trigonal AlBN2 (space group #156)
functional: DFT-LDA
directional harmonic mean hole mass ⟨1/mh*⟩⁻¹: 0.882 m_e
G_VRH: 159.2 GPa
Young's modulus (Voigt–Reuss–Hill average): 396.0 GPa
single-crystal elastic constant C11: 468.4 GPa
single-crystal elastic constant C12: 154.4 GPa